Simulation summary

Task: estimate the ωB97M-V/C-PCM//B3LYP-D4 result for the breaking of the Si-N bond by F⁻(aq) in silicon nitride modeled as the cluster Si(NH$_{2}$)$_{3}$-NH$_{2}$ (explicit solvation by 4 further H2O, 1 mol dm⁻³ etchant, by an associative mechanism) (remark: this method missed its lab check).
Answer: ΔG(TS3, Si–N cleavage) vs. separated reactants at 25 °C 58.1 kJ mol⁻¹ and Gibbs energy ΔG of the post-reactive complex relative to the reactants at infinite separation (25 °C) -4.5 kJ mol⁻¹